First-principles data

- hexagonal close-packed Ni, (11-20) in-plane biaxial strain of -1.6%: CHGNet 0.3.0 (machine-learned potential) (remark: without LO-TO splitting) highest zone-center phonon frequency 324 cm⁻¹
- cubic NiSi<sub>2</sub> (Fm-3m): GFN1-xTB (tight binding) (remark: without LO-TO splitting) highest zone-center phonon frequency 184 cm⁻¹
- tetragonal AgCuIn<sub>4</sub> (I422), +3% uniaxial deformation along [001]: r2SCAN (remark: without LO-TO splitting) highest zone-center phonon frequency 165 cm⁻¹
- TiW (P21/m), +1.5% biaxial strain in the (001) plane: rev-vdW-DF2 (remark: without LO-TO splitting) highest zone-center phonon frequency 259 cm⁻¹
- In2AlPSb2 (I-4m2): PBEsol (remark: without LO-TO splitting) highest zone-center phonon frequency 326 cm⁻¹
- InGaAl2O6 (R3): MACE-MPA-0 (machine-learned potential) (remark: without LO-TO splitting) highest zone-center phonon frequency 670 cm⁻¹
- rhombohedral Cd<sub>2</sub>SeTe (R3m), (0001) in-plane biaxial strain of +1%: Stillinger-Weber (force field) (remark: without LO-TO splitting) highest zone-center phonon frequency 238 cm⁻¹
- trigonal Au<sub>3</sub>Cd<sub>2</sub> (P-3m1): SevenNet-0 (machine-learned potential) (remark: without LO-TO splitting) highest zone-center phonon frequency 142 cm⁻¹